RPBE//rev-vdW-DF2 predicts that Ir(C2H4)2(acac) adsorbed on Ir(211) precovered with 4.4 Al per nm² (1.82 nm² cell, acac: acetylacetonate) (remark: the same calculation in rev-vdW-DF2 missed its lab check on clean surfaces; an adsorbed state may be short-lived; it may split as it lands) has a change in adsorption energy from the clean surface (positive if weaker) of -0.12 eV.
LC-ωPBE-D3(BJ)/SMD//B3LYP-D4 with no outer waters gives the aqueous conversion of [VOF(H2O)4]⁺ (distorted octahedral, doublet) to [VOF(H2O)3]⁺ (square pyramidal, doublet) (water in the balanced reaction taken as liquid) (remark: not checked against measurements) a standard Gibbs energy change at 25 °C of 4.4 kJ/mol.
r²SCAN predicts that cleavage through a sheet of P on Cu sites in the (111) plane of Cu in Fm-3m (4.52 P per nm² or 1 per 4 primitive cells of the plane, neutral cell, cut between atomic planes 2.06 Å apart) has a rigid separation energy (at a rigid opening of 0.25 Å) of 0.231 J/m², a rigid separation energy (at a rigid opening of 0.45 Å) of 0.575 J/m², a rigid separation energy (at a rigid opening of 0.65 Å) of 0.929 J/m², a rigid separation energy (at a rigid opening of 0.9 Å) of 1.318 J/m², a rigid separation energy (at a rigid opening of 1.4 Å) of 1.859 J/m² and a rigid separation energy (at a rigid opening of 2.2 Å) of 2.255 J/m².
RPBE//rev-vdW-DF2 gives the reaction MeCpH* → (MeCp)* + H* on Pt(111) (MeCpH: 1-methylcyclopentadiene) an activation barrier from the adsorbed reactant of 0.70 eV and an energy of the transition state relative to the gas-phase reactant of -0.01 eV.
DFT-LDA gives Ruddlesden-Popper-type Ba3Sn2O7 (cell relaxed at zero pressure) (remark: not checked against measurements) an energy relative to 2 perovskite BaSnO3 + 1 rock-salt BaO of -491.0 meV per formula unit.
r²SCAN predicts that an O atom (bonded to 2 In, 1 Ga and 1 Zn; 2.52 Å from the defect) at interstitial H (charge -1; as a hydroxyl; nearest metals Zn at 2.3 Å, Ga at 2.4 Å, In at 2.6 Å, In at 2.6 Å and In at 2.9 Å) in amorphous phase of In-Ga-Zn-O with 10:1:1 cation stoichiometry (remark: not checked against measurements; a learned potential made the glass; it may ionize in a larger cell; metals trap two of the electrons, and in HSE06 such forms are almost never as stable as charge +1; includes a lasting rearrangement of the glass; without the cell's charged background, about 0.2 eV higher per unit of positive charge; with the core hole its sign may differ) has an initial-state O 1s binding-energy shift (relative to its element's mean in the defect-free film) of -0.26 eV and an initial-state O 1s binding-energy shift (relative to the same atom without the defect) of 0.04 eV.
r²SCAN with half a core hole gives an O atom (neighbours Ga at 2.00 Å (which has 5 O), Zn at 2.09 Å (4 O), Ga at 2.10 Å (5 O), In at 2.10 Å (5 O)) in amorphous phase of In-Ga-Zn-O with 1:2:1 cation stoichiometry (undefected host, quenched structure no. 1, broadening width 1 eV, energies corrected to reproduce the experimental peak in ZnO) (remark: such values missed their lab check; a learned potential made the glass) an onset of the O K-edge absorption (where the cross-section reaches 0.25 Mb) of 531.64 eV, a centroid of the O K-edge absorption (over 528 to 548 eV) of 538.92 eV, a peak energy of the O K-edge absorption (1st of 2 peaks) of 534.2 eV and a peak energy of the O K-edge absorption (2nd of 2 peaks) of 540.9 eV.
r²SCAN-D4//PBE0-D3(BJ) gives the gas-phase reaction Sn(iBu)Cl3 → SnHCl3 + Me2C=CH2 (remark: not checked against measurements) a reaction enthalpy at 298 K of 117.9 kJ/mol.
HSE06 (partly with r²SCAN force constants) + T-matrix and Boltzmann transport predicts that P on In's site in wurtzite InN in P63mc (charge +2, no free-carrier scattering, 1e20 defects/cm³) (remark: the same calculation in r2SCAN missed its lab check on dopants that give free carriers; the defect's scattering is probably a little low) has a mean phonon-defect scattering rate (0.5 THz) of 0.014 ns⁻¹, a mean phonon-defect scattering rate (1 THz) of 0.23 ns⁻¹, a mean phonon-defect scattering rate (1.5 THz) of 1.4 ns⁻¹, a mean phonon-defect scattering rate (2 THz) of 6.1 ns⁻¹, a mean phonon-defect scattering rate (3 THz) of 64 ns⁻¹ and a mean phonon-defect scattering rate (4 THz) of 86 ns⁻¹.
ωB97M-V//ωB97X-D3(BJ) predicts that gaseous PMe2Ph (name: dimethyl(phenyl)phosphine) has a P 3p share of the orbital emptied by vertical ionization of 47 %, a C 2p share of the orbital emptied by vertical ionization of 36 %, a P 3s share of the orbital emptied by vertical ionization of 10 %, a H 1s share of the orbital emptied by vertical ionization of 5 % and a root-mean-square radius of the orbital emptied by vertical ionization of 2.2 Å.
HSE gives wurtzite Al0.75Sc0.25N with Zn on 18.8% of the cation sites and compensating vacancies on 6.25% of the N sites (stress-free, one quasi-random Al27Sc12Zn9N45 cell) (remark: this method missed its lab check) a theoretical band gap (counting any defect levels) of 2.4 eV.
ωB97X-D3(BJ) predicts that the oxidative addition reaction IrCl3 + H2 → IrH2Cl3 in the gas phase has a Hirshfeld charge on the Ir in the first reactant of 0.28 e, a H-H distance (reacting bond in the second reactant) of 0.76 Å and a H-H Mayer bond order (reacting bond in the second reactant) of 1.00.
DD-PBE0 on HSE06 geometries predicts that substitutional gold neighboring substitutional carbon in silicon (Si) (charge 0, spin 1/2, about Cs symmetry, nucleus: Si with 4 Si at 2.35 to 2.37 Å, 3.88 Å from the atom with the most spin, mean of 2 alike) has a net spin on the atom (in its Voronoi cell) of 0.034 electrons.
r²SCAN ΔSCF on r²SCAN+rVV10 geometries gives a C atom (bonded to H, C and N; 1.0 Å above the adsorbate-free surface's top heavy atom) of intact adsorbed imidazole on Al2O3 (amorphous, 7.2 surface OH per nm²) (at a coverage of 0.90/nm²) (remark: not checked against measurements; one small patch, and a learned potential made the glass; the surface is metastable, as it has a lower form) a core-level C 1s binding-energy shift (relative to C bonded to H, C and N in gaseous imidazole, 1.37 and 1.37 Å from its heavy neighbours) of 0.63 eV, an initial-state part of the C 1s shift (relative to C bonded to H, C and N in gaseous imidazole, 1.37 and 1.37 Å from its heavy neighbours) of 1.56 eV and a final-state (screening) part of the C 1s shift (relative to C bonded to H, C and N in gaseous imidazole, 1.37 and 1.37 Å from its heavy neighbours) of -0.93 eV.
transition-state theory on HSE06-D3(BJ)//r²SCAN+rVV10 gives the reaction O-[C3H9Si]* + WF6 → O-WF5* + [C3H9Si]F at a full inhibitor layer of (dimethylamino)trimethylsilane (bound by SiMe3(NMe2) + H* → SiC3H9* + C2H7N; 2.8 per nm²) on a-SiO2 with an OH site density of 4.1 sites/nm² (at a gas pressure of 10 Pa, in a 1.45 nm² simulation cell) (remark: not checked against measurements; one patch of a glass that a learned potential made; the slab has a lower form; with estimated vibrations) a log10 of the net rate per site in s⁻¹, ignoring competing reactions (250 °C) of -15.0, a log10 of the net rate per site in s⁻¹, ignoring competing reactions (400 °C) of -11.9 and a log10 of the net rate per site in s⁻¹, ignoring competing reactions (550 °C) of -9.9.
r²SCAN on r²SCAN+rVV10 geometries gives a free-standing (110) film of 5 cation layers cut from polar orthorhombic (Pca21) ZrO2 (polar axis c, bare) (remark: not checked against measurements) a surface energy (mean of both faces) of 1.7 J/m², an energy relative to the bulk monoclinic (P21/c) phase of 858.4 meV per cation, an energy of the crystal that it was cut from relative to the bulk monoclinic (P21/c) phase of 50.0 meV per cation and a magnitude of the difference between its faces' vacuum levels of 0.13 eV.